{"formula": "amorphous InGaZnO4 of low density (4.75 g/cm³)", "xc": "DFT-r2SCAN", "remark": "a learned potential made the glass", "average number of nearest neighbors per O atom": 3.27}
{"formula": "amorphous In-Ga-Zn-O (In:Ga:Zn = 1:2:1)", "xc": "DFT-r2SCAN", "remark": "a learned potential made the glass", "average number of nearest neighbors per O atom": 3.37}
{"formula": "amorphous In-Ga-Zn-O (In:Ga:Zn = 5:1:6)", "xc": "DFT-r2SCAN", "remark": "a learned potential made the glass", "average number of nearest neighbors per O atom": 3.77}